First-principles data

Within HSE06 hybrid DFT, orthorhombic ordered Sn$_{0.4}$Si$_{0.1}$Ge$_{0.5}$ in No. 44 is found to have an energy of mixing from Sn2Si3 and Sn2Ge3 in the Imm2 structure of 0.818 meV/atom.